Computed values

GGA-PBEsol predicts that the (100) surface of ZrTi4Ir in C2/m (4.0 Å film) has a surface energy γ of 2.35 J/m2. GGA-PBEsol gives rhombohedral Pd2AgCuIn in #160 a D(E) averaged from about 0.2 eV below to about 0.2 eV above EF of 0.458 states/eV per atom. LDA predicts that the (100) surface of VRuNiGa in I-4m2 (7.6 Å film) (remark: doubtful: it includes the strain energy of another functional's geometry) has a surface energy γ of 2.71 J/m2. HSE predicts that the (110) surface of Pt8Pd in I4/mmm (5.9 Å film) has a work function Φ of 5.78 eV. HSE predicts that a substitutional zirconium impurity at the vanadium site in L12 VPd3 (1 out of 8) (remark: not the ground state; doubtful: the run may have ended in a false, metastable or unconverged electronic or spin state) has a D(E) averaged from about 0.4 eV below to about 0.4 eV above EF of 0.452 states/eV per atom, a spin polarisation near the Fermi level of 46.35 %, a net spin magnetisation per cell of 12.01 μ_B and a largest local spin magnetic moment μ_spin of 2.036 μ_B. HSE gives an orthorhombic CsO4I(001) slab (7.2 Å slab) a calculated energy gap of 4.96 eV. r²SCAN gives a tetragonal Cr2Rh3Zn(110) slab in #123 (4.2 Å slab) (remark: doubtful) a work function Φ of 4.58 eV. LDA gives a monoclinic HfO2(100) slab in #12 (7.7 Å slab) (remark: doubtful: it includes the strain energy of another functional's geometry) a surface energy γ of 1.31 J/m2. HSE predicts that tetragonal ordered Mg0.25Cd0.25Hg0.5S in #121 has a ΔHf of -0.68 eV/atom. r²SCAN predicts that a substitutional antimony impurity at the selenium site in orthorhombic Ba3InSe4Br in #69 (1 out of 16) has a net spin magnetisation per cell of 1 μ_B and a largest local spin magnetic moment μ_spin of 0.298 μ_B. GGA-PBEsol gives a substitutional tin impurity at the germanium site in tetragonal Sr2Pt3Al4Ge in #115 (1 out of 4) an energy of substitution of 0.21 eV. GGA-PBEsol gives orthorhombic ordered Cd0.5Zn0.5Se in #31 a volume per atom of 25.1 Å³ per atom. PBEsol+U gives the (100) surface of AcZnPO in P4/nmm (18.3 Å film) (remark: doubtful: it includes the strain energy of another functional's geometry) a surface energy γ of 0.92 J/m2. MACE-MPA-0 (machine-learned potential) predicts that rhombohedral Zr4C3P in #166 (remark: without LO-TO splitting) has a highest optical phonon frequency at Γ of 608 1/cm. r²SCAN gives orthorhombic HfTaV2Ge2 in #63 a mass per unit volume of 10.66 g cm⁻³, an average nearest-neighbor distance ⟨dNN⟩ of 2.612 Å, a lattice constant a of 5.172 Å, a cell length b of 14.13 Å, a c-axis length of 5.172 Å and a mean bond length at the Ta site for 5-fold coordination of 2.681 Å. GGA-PBEsol gives a neutral Ti-on-Cu antisite (9-fold site) in MgTiCu4 in P4/mmm (24-atom cell) a D(E) averaged from about 0.4 eV below to about 0.4 eV above EF of 0.681 states/eV per atom, a spin polarisation near the Fermi level of 7.78 % and a largest local spin magnetic moment μ_spin of 0.651 μ_B.